## As4Ca3In2 [Pnnm], neutral indium vacancy (VIn), In-rich conditions
r²SCAN+rVV10 results
defect formation energy: 2.79 eV

## AgBaFS [P4/nmm], neutral fluorine vacancy (VF), F-rich conditions
r²SCAN results
defect formation energy: 6.33 eV

## Cu7Zn16Zr6 [Fm-3m], neutral zirconium vacancy (VZr), Zr-rich conditions
r²SCAN results
defect formation energy: 2.69 eV

## PRuS [P21/c], neutral phosphorus vacancy (VP), P-rich conditions
r²SCAN results
defect formation energy: 3.28 eV

## GaInSb2 [I-42d], neutral indium vacancy (VIn), In-rich conditions
r²SCAN+rVV10 results
defect formation energy: 2.30 eV

## Co3NiSi8 [Pm-3m], neutral silicon vacancy (VSi), Si-rich conditions
r²SCAN results
defect formation energy: 2.39 eV

## Te2SO7 [Pmn21], neutral O vacancy, site 4b at 0.14 0.48 0.64, O-rich
r²SCAN+rVV10 results
defect formation energy: 2.66 eV

## MoSSe [P-6m2], neutral selenium vacancy (VSe), Se-rich conditions
r²SCAN+rVV10 results
defect formation energy: 2.66 eV

## Ba3GeO5 [I4/mcm], neutral oxygen vacancy (VO), 16l site at (0.13, 0.63, 0.34), under O-rich conditions
r²SCAN results
defect formation energy: 4.19 eV

## TaNb2O6 [P42/mnm], neutral Nb vacancy, Nb-rich
r²SCAN results
defect formation energy: 1.28 eV

## B6Fe2U [Immm], neutral iron vacancy (VFe), Fe-rich conditions
r²SCAN results
defect formation energy: 1.83 eV

## MgTi3N4 [Cmmm], neutral Ti vacancy, site 4f at 0.25 0.25 0.5, Ti-rich
r²SCAN results
defect formation energy: 4.03 eV